Simulation summary

| Formula | Space group | System | Theory | Remark | Result | expt. |
|---|---|---|---|---|---|---|
| As2TeSe2 | #12 | - | hybrid DFT (HSE06) | - | computed smallest direct gap 1.13 eV; computed E_g (with SOC) 0.92 eV | As2TeSe2 (amorphous): optical gap 1.01 eV (optical absorption edge) |
| Cu2HgIn2S5 | #8 | - | hybrid DFT (HSE06) | - | computed smallest direct gap 0.78 eV; computed E_g (with SOC) 0.77 eV | - |
| Pt5InSi | #123 | (111) surface | DFT (r2SCAN) | - | surface formation energy 1.71 J m⁻² | - |
| ordered Nb3Ga0.25Al0.75 | #47 | - | DFT (r2SCAN) | - | enthalpy of formation -0.23 eV per atom | - |
| Tl2SeS | Fmmm | - | G0W0 with the Wannier-Mott model (from r²SCAN) | with the binding by the Wannier-Mott model | lowest G₀W₀-BSE excitation energy at Q = 0 1.53 eV | - |
| Ba3ZnO4 | #62 | - | a search for surface states (r²SCAN) | may differ on a face or cut of like energy | computed portion of the bandgap spanned by surface states 1.44 eV; computed energy by which filled surface states extend into the bandgap 0.06 eV; computed intrusion of empty surface bands into the bulk gap 1.38 eV | - |
| Ti4GaN2 | #194 | - | DFT (r2SCAN) | - | enthalpy of formation -1.38 eV per atom | - |
| chalcopyrite magnesium silicon phosphide | #122 | - | r²SCAN+rVV10 | - | crystallographic density D_x 2.29 g/cc; formation energy ΔE_cp relative to the most competing phases -78 meV per atom; energy of cohesion 3.95 eV per atom | density 2.3 g/cm³ (chalcopyrite, 298 K, X-ray) |
| Cu2ScTe3 | #12 | - | hybrid DFT (HSE06) | - | computed bandgap energy 0.00 eV | - |
| Pt3CuAl | #63 | - | DFT (r2SCAN) | - | enthalpy of formation -0.63 eV per atom | - |
| CaCd2Te3 | #9 | (010) surface | r²SCAN+rVV10 | - | surface formation energy 0.39 J m⁻² | - |
| Cu3AsTe4 | I-42m | (111) surface | DFT (r2SCAN) | - | surface formation energy 0.33 J m⁻² | - |
| MnFeCoNi | #216 | (110) surface | DFT (r2SCAN) | - | surface formation energy 2.24 J m⁻² | - |
| SrZr3O | Cmcm | - | DFT (r2SCAN) | - | compression modulus 62 GPa | - |
| Dy5S4 | #166 | - | DFT (r2SCAN) | - | average volume per atom 22.5 Å^3/atom | - |
| Ta4MoC4 | #87 | - | DFT (PBEsol) | - | average volume per atom 11.7 Å^3/atom | - |